Simulation summary

We ran BEEF-vdW on the (11-20) surface of BaIr2PdGa4 (R-3m) (10.6 Å film) and found that its electron work function is 3.98 eV.
We ran GGA-PBEsol on Rb2GeClBr3 (100) (Immm) (5.2 Å film) and found that its ionization energy is 4.77 eV.
When URhGa5 (P4/mmm) is calculated with GGA-PBEsol, the cell length a is 4.260 Å and the unit-cell edge length c is 6.687 Å. Experimentally, it has a = 4.299, c = 6.8 Å (HoGa5Co type).
We ran GGA-PBEsol on Ga2AlPAs2 (Imm2) and found that its longitudinal sound velocity vl (polycrystalline) is 5.541 km/s, its vt (polycrystal) is 3.182 km/s and its Debye temperature (elastic) is 376.2 K.
We ran TM on ScZr2N3 (10-10) (P-3m1) (11.1 Å film) and found that its electronic density of states near the Fermi level (within about 0.2 eV) is 0.374 states/eV per atom.
We ran AM05 on a neutral Cu interstitial defect in CsIrS2 (P63/mmc) (32-atom cell, from the pure elements) (remark: doubtful: it includes the strain energy of another functional's geometry) and found that its formation energy E_f is 2.77 eV.
We ran GGA-PBEsol on Nb5Ru3 (P4/mmm) (remark: without LO-TO splitting) and found that its maximum zone-center phonon frequency (no LO-TO splitting) is 234 cm-1.
When Y2ZnIn (110) (P4/mmm) (7.6 Å film) is calculated with DFT-LDA, the electronic density of states near the Fermi level (within about 0.2 eV) is 0.920 states/eV per atom.
We ran AM05 on Cu at the Ge position in A15 Cr3Ge (1 in 8) and found that its substitution energy is 1.42 eV.
We ran HSE06 hybrid DFT on TiPt2Al (110) (P4/mmm) (8.0 Å film) and found that its electron work function is 4.61 eV.
We ran PBEsol+DMFT on TiVMn2S8 (P-1) and found that its calculated bandgap energy is 0.00 eV.
We ran r2SCAN+rVV10 on P substituting for S (site 2 of 3) in Cu2CdSnS4 (Pmn21) (6.25% P) and found that its calculated width of the largest electronic gap close to EF is 0.334 eV and its calculated E_LUMO − E_HOMO is 0.000 eV. Experiment gives undoped Cu2CdSnS4 (stannite, I-42m) a band gap of 1.29 eV (direct).
When a neutral vacancy on the Y sublattice in BaYZn2Ge2 (P63/mmc) (36-atom cell, from the pure elements) is calculated with SevenNet-l3i5 (machine-learned potential), the formation energy E_f is 2.42 eV.
When I substituting for Te in Ag2ZnSiTe4 (I-4) (1 in 20) is calculated with SCAN+rVV10, the total spin magnetic moment of the cell is 1 μB and the maximum spin magnetic moment on a single atom is 0.199 μB.
We ran GGA-PBEsol on SnTaNbO6 (010) (Cm) (7.7 Å film) and found that its surface formation energy is 0.53 J m⁻².
When the (11-20) surface of NiF3 (R-3) (4.8 Å film) is calculated with HSE06 hybrid DFT, the EA is 7.95 eV.